Simulation summary

Calculations on Sc5SnS4 [C2/m, No. 12] with DFT-r2SCAN yield a volume of 19.2 Å³/atom.